Simulation summary

[HSE06] ordered MgSb0.5As1.5 (No. 5): volume = 25.7 Å³/atom
[r²SCAN+D3(BJ)-ATM] BaCdF4 (No. 36): theoretical smallest direct gap = 4.945 eV
[PET-OMAD-S (machine-learned potential)] CaY3Pt4Zn2 (No. 5): lowest optical phonon at the zone centre (negative if imaginary) = 72.68 cm⁻¹
[r2SCAN] Ta3Ir5 (No. 38), external pressure of 12 GPa: lattice constant a = 4.484 Å, lattice constant b = 5.543 Å, lattice constant c = 9.549 Å, density = 21.05 g/cm³, mean distance to the nearest neighbour = 2.694 Å, shortest distance from Ir to its first shell of neighbours = 2.685 Å